YFeBr in P$\bar{3}$m1, #164 | r²SCAN+rVV10 (remark: the magnetic order is undecided) | largest local moment 1.75 μB | μ$_{0M}$ 0.19 T | unsigned degree of spin polarisation at E$_{F}$ 65 % | energy of the lowest non-ferromagnetic order relative to the ferromagnetic state 0.0 meV per magnetic atom
FeO$_{2}$H (iron oxyhydroxide) in P2/c, #13 | r²SCAN+rVV10 | largest local moment 3.73 μB | μ$_{0M}$ 0.00 T | energy of the lowest non-ferromagnetic order relative to the ferromagnetic state -376 meV per magnetic atom; vs expt.: FeO2H (α (goethite), Pnma): ordered moment = 4 μB (for Fe); FeO2H (goethite, Pnma): saturation magnetisation = 0.0025 T (weak moment from uncompensated spins at vacancies)
Y4Mn5Al3 in C2/m | r²SCAN+rVV10 (remark: the magnetic order is undecided) | largest local moment 3.84 μB | μ$_{0M}$ 0.00 T | unsigned degree of spin polarisation at E$_{F}$ 0.0 % | energy of the lowest non-ferromagnetic order relative to the ferromagnetic state -102 meV per magnetic atom
LiMn$_{4}$P$_{3}$ in I$\bar{4}$m2, #119 | r²SCAN+rVV10 | largest local moment 3.71 μB | μ$_{0M}$ 0.00 T | energy of the lowest non-ferromagnetic order relative to the ferromagnetic state -253 meV per magnetic atom